First-principles data

| formula | space group | theory | high-frequency dielectric constant ε∞ (r2SCAN) |
|---|---|---|---|
| Rb2SrTaO3F3 | R3m | r²SCAN | 2.66 |